Calculated properties

Crystal; System; Functional; Remark; Energy change on moving Al from the slab center to the given site (negative if downhill) [eV per Al]
free-standing (001) slab of antipolar orthorhombic (Pbca) ZrO₂ with 6 cation layers; indexing cell: 10.1 × 5.3 × 5.1 Å, surfaces: bare, defects per 53 Å² cell: 2 Al_Zr and 1 V_O, dopant position: outermost cation layer; r2SCAN+rVV10; "this method missed its lab check; the doped film is only metastable with the dopants in the middle; includes a rearrangement of a face with the dopants in the middle"; -1.133